First-principles data

According to PBEsol ΔSCF on r2SCAN+rVV10 geometries, a Nb atom (bonded to 5 Cl, and to O of the surface) of intact adsorbed NbCl5 on hydroxylated monoclinic HfO2(-111), with 2.3 terminal OH and 2.3 bridging OH per nm² (coverage 0.76 per nm²) (remark: not checked against measurements; a bond of the surface opens; less sure, as electrons probably drifted into a level that the hole pulls down; less sure for a transition metal in a compound) has a ΔEB(Nb 3d5/2) relative to Nb bound to 5 Cl in NbCl₅(g) of -2.02 eV.